clean W(110) surface, reaction Hf(NMe2)4 → C8H23HfN4* + H* (by C-H scission; Hf(NMe2)4 = tetrakis(dimethylamido)hafnium) at a full inhibitor layer of 2,2,6,6-tetramethyl-3,5-heptanedione (enol) (bound by Hthd → C11H19O2* + ½ H2; 1.3 per nm²), 1.48 nm² surface unit cell, gas-phase pressure of 10 Pa
functional: transition-state theory on optB88-vdW//r²SCAN+rVV10
remark: not checked against measurements; assumes that the H is carried off; other bonds change too; with estimated vibrations
base-10 logarithm of the per-site net rate in s⁻¹ at 150 °C, assuming no competing reactions: -6.1
base-10 logarithm of the per-site net rate in s⁻¹ at 250 °C, assuming no competing reactions: -6.3
base-10 logarithm of the per-site net rate in s⁻¹ at 350 °C, assuming no competing reactions: -6.3